Calculated properties

N vacancy near the interface of SiO2 on Si3N4 (model 2), 3-coordinated site (all Si) in amorphous Si3N4, 4.9 Å away from interface 2
functional: hybrid DFT (HSE06)
remark: one site in one model; the glass itself may hold the carrier; not converged with the cell's size; this method missed its lab check
transition level above valence band of amorphous Si3N4 (-1/-3): 3.64 eV
transition level below conduction band of amorphous Si3N4 (-1/-3): 0.80 eV
transition level above valence band of amorphous SiO2 (-1/-3): 6.25 eV
transition level below conduction band of amorphous SiO2 (-1/-3): 1.22 eV